Calculated properties

amorphous In-Ga-Zn oxide (In:Ga:Zn = 2:1:3), In atom (bonded to 6 O; 3.97 Å from the defect) at an O vacancy holding one H (charge +1; as H on metal; the missing O was bonded to 2 In and 1 Ga; nearest metals In at 2.1 Å, In at 2.3 Å, Ga at 2.7 Å, Zn at 3.0 Å and Ga at 3.2 Å)
functional: HSE06 on r²SCAN geometries
remark: such values missed their lab check, which had only other elements; a learned potential made the glass; includes a lasting rearrangement of the glass
quadrupole coupling constant C_Q of ¹¹⁵In: 378 MHz

gaseous SiEt3, name: triethylsilicon
functional: binary-encounter-Bethe (BEB) theory on G0W0 levels//ωB97X-D3(BJ)
remark: not checked against measurements
electron impact energy at maximum σ_ion: 68 eV

ordered Hf0.5Zr0.5O2 (Pc), defect pair of a La atom occupying a Hf lattice site and a F atom occupying an O lattice site, polar orthorhombic phase, Hf and Zr in alternate (001) planes, charge -1, spin 1/2, on the O site with 1 Hf and 2 Zr at a mean 2.11 Å, about C1 symmetry, nucleus: Zr with 6 O at 2.10 to 2.40 Å and 1 F at 2.16 Å, with the most spin
functional: HSE06
remark: hardly checked against measurements for such a metal; much of the isotropic part may be the PAW potential's error; the isotropic part is numerically unsure by about 3 MHz; the orbital term is left out, and may be large; the isotropic part lacks core polarization
smallest-magnitude principal value of the ⁹¹Zr hyperfine tensor: 43.1 MHz
zirconium-91 principal hyperfine coupling (intermediate in magnitude): 74.0 MHz
⁹¹Zr principal hyperfine coupling constant of largest magnitude: 93.4 MHz

bare monoclinic HfO2(-111), band of the C-H stretch of CH3 bonded to Si (one mode per cell) at the reacting site after the step SiMe2(NMe2)2 → SiMe2(NMe2)* + NMe2*, 1.3 nm² cell
functional: PBEsol
remark: such values missed their lab check in r2SCAN+rVV10; the product may have lower forms
vibrational frequency in the harmonic approximation: 2999 cm^-1

the product complex of the gas-phase ligand exchange Hf(CH3)F3 + Al(CH3)3 → Hf(CH3)2F2 + Al(CH3)2F, singlet
functional: ωB97X-D3(BJ)
Al–F separation for the bond created by the reaction: 1.82 Å
aluminum-fluorine bond order from Mayer analysis for the bond that the reaction forms: 0.58

gaseous La(OH)(OEt)2, name: diethoxo(hydroxo)lanthanum
functional: binary-encounter-Bethe (BEB) theory on Hartree-Fock orbitals with an ωB97M-V threshold
remark: not checked against measurements
electron-impact total ionization cross section (TICS) at 70 eV: 21.6 Å²
electron-impact total ionization cross section (TICS) at 100 eV: 21.4 Å²
electron-impact total ionization cross section (TICS) at 200 eV: 17.4 Å²
electron-impact total ionization cross section (TICS) at 500 eV: 10.4 Å²
electron-impact total ionization cross section (TICS) at 1000 eV: 6.36 Å²

exchange reaction WH3Cl2(g) + BH3(g) → WH4Cl(g) + BH2Cl(g)
functional: collision-limit rate theory on PBE0-D3(BJ)//ωB97X-D3(BJ)
remark: not checked against measurements; no saddle was found, and the real rate may be far lower; the pair may be trapped as a complex; strong spin-orbit coupling is left out
log10 of an upper bound on the high-pressure-limit rate coefficient in cm³ molecule⁻¹ s⁻¹ at 100 °C: -15.6
log10 of an upper bound on the high-pressure-limit rate coefficient in cm³ molecule⁻¹ s⁻¹ at 200 °C: -14.0
log10 of an upper bound on the high-pressure-limit rate coefficient in cm³ molecule⁻¹ s⁻¹ at 300 °C: -13.0
log10 of an upper bound on the high-pressure-limit rate coefficient in cm³ molecule⁻¹ s⁻¹ at 400 °C: -12.2

bare bixbyite In2O3(111), ligand transfer O* + POCl3 → O-POCl2* + Cl*, which hands Cl to a top In atom (originally bonded to 5 O), 1.78 nm² cell
functional: ωB97M-V//r²SCAN+rVV10
remark: not checked against measurements
pre-reaction adsorption energy, negative for a bound state: -1.14 eV

clean (10-10) face of GaN in which one magnesium atom occupies the nearest like surface site sharing no bond with the reaction site, reaction NH3(g) → NH2* + H* (dissociative adsorption; NH2 goes to the Ga atom and H to the N atom) at two bonded surface atoms (bare Ga and bare N), 1.32 nm² cell
functional: transition-state theory on rev-vdW-DF2//r²SCAN+rVV10
remark: r2SCAN+rVV10 missed its lab check on barriers
decadic logarithm of the rate per available site in 1/s, from the gas phase over the barrier, at 1 Torr and 1100 °C: 4.7

the reaction Cu(hfac)(cod)* → Cu(cod)* + hfac* on Al-terminated θ-CuAl2(001) precovered with 3.8 CH3 per nm², 1.83 nm² cell, cod: 1,5-cyclooctadiene, hfac: hexafluoroacetylacetonate
functional: r²SCAN+rVV10//rev-vdW-DF2
remark: the same calculation in rev-vdW-DF2 missed its lab check on clean surfaces' barriers; the surface itself rearranges; a bond is so stretched that an adsorbate may be little more than its pieces; an adsorbed state may be short-lived; it may split as it lands; the search may have missed a lower arrangement of the layer
forward activation barrier from the adsorbed reactant: 0.65 eV

diamond(111), with one H on each top C atom, etch step (*C)3CH + H2O(g) → (*C)2CH(OH) + *CH (H2O breaking the C-C back bond), 0.88 nm² cell
functional: r²SCAN+rVV10
C–O distance of the newly created bond at the product geometry: 1.42 Å
C–H distance of the newly created bond at the product geometry: 1.03 Å

Re_4 cluster on monolayer MoTe2, lowest heaped or upright form
functional: r²SCAN+rVV10
minimum Re–Re distance within the cluster: 2.33 Å
shortest interatomic distance to Te in the surface: 2.55 Å
net atomic charge summed over the cluster, Bader method: 0.19 e
net spin magnetisation of the cluster by Hirshfeld partitioning: 0.0 μ_B
cluster–substrate binding energy excluding the relaxation of the detached cluster (positive = bound): 6.35 eV

amorphous Ga-Zn oxide (Ga:Zn = 2:1), O atom (bonded to 2 Ga and 1 Zn; 3.94 Å from the defect) at interstitial H (charge +1; as a hydroxyl; nearest metals Ga at 2.4 Å, Zn at 2.5 Å, Ga at 2.6 Å, Ga at 3.0 Å and Ga at 3.1 Å)
functional: r²SCAN
remark: such values missed their lab check; a learned potential made the glass
NQCC C_Q for ¹⁷O: 4.90 MHz
asymmetry parameter of the nuclear quadrupole interaction: 0.69

bare Mo(110), band of the C-C stretch of CH3 bonded to C (mixed with the bend of CH bonded to two C and O; rock of CH3 bonded to C; the higher in wavenumber of 2 such; one mode per cell) at the reacting site after the step AlMe2(OiPr) → AlMe(OiPr)* + Me*, 1.1 nm² cell
functional: r²SCAN+rVV10
remark: the product may have lower forms
avg. bond length (stretching bonds): 1.510 Å
axial component of the bond's Cartesian interatomic force constant: 19.0 eV/Å²
relative weight of the specified vibration in the band: 44 %

splitting of surface-bound HCOOH into surface-bound COOH and H on the iridium (111) surface already carrying 1.2 ethylcyclopentadienyl ligands per square nanometer, 1.61 nm² cell
functional: harmonic transition-state theory on optB88-vdW//rev-vdW-DF2
remark: the same calculation in rev-vdW-DF2 missed its lab check on clean surfaces' barriers
log10(kf/s⁻¹) at 200 °C: 5.5
log10(kf/s⁻¹) at 300 °C: 6.6
log10(kf/s⁻¹) at 400 °C: 7.3
log10 of the reverse reaction rate per site in s⁻¹ at unit coverages and 300 °C: 1.0

Ge(111), each top Ge atom capped by one Cl, after adsorption of 3.2 Cl nm⁻², 1.25 nm² cell
functional: r²SCAN+rVV10
remark: a rebuilt layer, which a real surface needn't reach
no. of broken back bonds (whole cell): 3

cubic Sc2O3, Zn interstitial, in the lowest form on its migration path
functional: HSE06
remark: not checked against measurements
relaxation volume in charge state +2 with the Fermi level at the valence band maximum: 7.0 Å^3
relaxation volume in charge state +2 with the Fermi level at the conduction band minimum: 9.6 Å^3

α-quartz GeO2 (P3121), Hf on Ge's site next to a vacancy of O, charge +1, spin 1/2, about C1 symmetry, nucleus: O with 2 Ge at 1.74 to 1.77 Å, 1.77 Å from the atom with the most spin
functional: r²SCAN on HSE06 geometries
remark: this charge is never the stable one
e²qQ/h for ¹⁷O: -7.57 MHz
Voronoi spin population of the atom: 0.077 electrons

decomposition of adsorbed SiFN(CH3)2 to adsorbed N(CH3)2 and adsorbed SiF on Si/Ti-terminated Ti5Si3(0001)
functional: r²SCAN+rVV10//rev-vdW-DF2
remark: not checked against measurements; run without spin, with rev-vdW-DF2's change with spin added; the program warned about an electronic state
ΔE_rxn (species adsorbed separately): 0.21 eV

4H-SiC, defect pair of a Cl atom occupying a C lattice site and a B atom occupying a C lattice site, 4H polytype, charge +1, spin 1/2, on the hexagonal site of C and the quasi-cubic site of C, about Cs symmetry, nucleus: B with 4 Si at 1.85 to 1.94 Å, part of the defect, 5.39 Å from the atom with the most spin
functional: HSE06
remark: in a test radical the isotropic part was over 25% off the all-electron value
principal ¹¹B hyperfine coupling constant of smallest magnitude: -0.14 MHz
intermediate-magnitude principal value of A(¹¹B): -0.16 MHz
boron-11 HFC principal value (largest in magnitude): 0.26 MHz
core contribution to A_iso(¹¹B): -0.07 MHz

Ag diffusion along the coincidence interface of Cu(111) with C-terminated 3C-SiC(-1-1-1), matched at 13:9 surface cells, rotated by 13.9°, SiC strained by -1.4% and -1.4%
functional: r²SCAN
remark: this method missed its lab check; an idealized interface
E_segr vs the solute in its ground-state site in bulk Cu (<0 = bound): -0.04 eV

hydroxyl-terminated wurtzite ZnO(0001) with bridging OH at a surface density of 5.6 nm⁻², Hf atom (bonded to 4 Cl, and to O of the surface) of intact adsorbed HfCl4, coverage 0.92 per nm²
functional: HSE06 ΔSCF on r²SCAN+rVV10 geometries
remark: its lab check passed, but had no case like this; the slab has an unscreened polarization field; the slab's own field lowers the top's lines by roughly 0.2 eV against the substrate's; its calibration, in a metal, may not carry over; a bond of the surface opens; less sure, as electrons probably drifted into a level that the hole pulls down; less sure for a transition metal in a compound
Hf 4f7/2 BE (vs. E_vac of the adsorbate-free surface, one-point calibration to experiment): 20.18 eV

monoclinic HfO2(010) between Mo(110) electrodes, O atom (bonded to 3 Hf at 2.06 to 2.08 Å; 2.5 Å from the defect's centre; 3.5 Å into the monoclinic HfO2(010) from the electrode's outer plane) at an O vacancy (4.0 Å into the monoclinic HfO2(010) from the electrode's outer plane) in a stack
functional: PBEsol ΔSCF on r²SCAN geometries
remark: atoms' shifts narrowly missed their lab check; one small model of the interface; the oxide's binding energies are probably too high
Fermi-level-referenced O 1s binding energy (calibrated with one measured line): 531.03 eV

adsorbate-free α-Al2O3(0001), etch step CF4(g) → CF2 (on 1 O) + 2 F (each on 1 Al), with the surface's O-Al formed, and O-Al parted (CF4 breaking its C-F bond), 1.37 nm² cell
functional: transition-state theory on RPBE//r²SCAN+rVV10
remark: not checked against measurements
log10 of the rate in s⁻¹ at which a free site reacts over the barrier with the gas at 1 Torr, 25 °C: -30.3
log10 of the rate in s⁻¹ at which a free site reacts over the barrier with the gas at 1 Torr, 250 °C: -16.4
log10 of the rate in s⁻¹ at which a free site reacts over the barrier with the gas at 1 Torr, 600 °C: -8.8